Simulation summary

We ran DFT (r2SCAN) on the N$_\text{i}$–B$_\text{Ga}$ complex in gallium mononitride (charge +3, Cs symmetry, local vibrational mode: the 9th highest of 13, mostly of atoms other than the defect's N and B, in a phonon gap) (remark: its lab check passed, but had no case like this) and found that its isotope shift of the harmonic wavenumber (¹⁵N in place of ¹⁴N at the defect's N) is -0.9 cm-1.
We ran DFT (r2SCAN) on the V$_\text{C}$–Si$_\text{C}$ complex in 4H-carborundum (4H polytype, charge +1, C1 symmetry, local vibrational mode: the highest of 2, in a phonon gap) (remark: its lab check passed, but had no case like this) and found that its isotope shift of the harmonic wavenumber (³⁰Si in place of ²⁸Si at the defect's Si) is -9.6 cm-1.
When the point defect Si$_\text{Y}$ in cubic yttrium sesquioxide (charge +2, C1 but nearly C2 symmetry, local vibrational mode: the highest of 4, mainly a stretch of O-Si) is calculated with DFT (r2SCAN) (remark: its lab check passed, but had no case like this), the isotope shift of the harmonic wavenumber (³⁰Si in place of ²⁸Si at the defect's Si) is -10.7 cm-1 and the isotope shift of the harmonic wavenumber (¹⁸O in place of ¹⁶O at an O 1.68 Å from the defect's Si) is -14.2 cm-1.
When the Zn$_\text{Ga}$–N$_\text{As}$ complex in gallium monoarsenide (charge -1, C3v symmetry, local vibrational mode: the highest of 2, 2-fold degenerate) is calculated with DFT (r2SCAN), the isotope shift of the harmonic wavenumber (¹⁵N in place of ¹⁴N at the defect's N) is -15.6 cm-1.
We ran DFT (r2SCAN) on the Si$_\text{La}$–N$_\text{O}$ complex in hexagonal lanthanum sesquioxide [P-3m1] (charge +3, at a 4-fold site of O, C1 symmetry, local vibrational mode: the 3rd highest of 5, mainly a stretch of O-Si) (remark: its lab check passed, but had no case like this) and found that its isotope shift of the harmonic wavenumber (³⁰Si in place of ²⁸Si at the defect's Si) is -9.6 cm-1 and its isotope shift of the harmonic wavenumber (¹⁸O in place of ¹⁶O at an O 1.65 Å from the defect's Si) is -34.7 cm-1.